Simulation summary

* O-precovered Ir(111) (5.8 O per nm²) with adsorbed CHCCHC, slab cell with a surface area of 1.03 nm²: rev-vdW-DF2 shortest bond from adsorbate C to surface Ir 1.98 Å, longest C-C bond length within the adsorbate 1.44 Å, C-H bond length within the adsorbate 1.09 Å